First-principles data

tetragonal Rb₃IrO₄ (I4/mmm, tetragonal), Pt dopant on an Ir site, sublattice concentration 1/4 by HSE06 (remark: doubtful: it includes the strain energy of another functional's geometry) → substitutional energy 1.16 eV